Computed values

Formula, Symmetry, Functional, Result
ScZnInO4, R3m, r²SCAN, computed band gap 2.17 eV
antifluorite dipotassium selenide, -, GW (G₀W₀@LDA), computed smallest direct gap 3.673 eV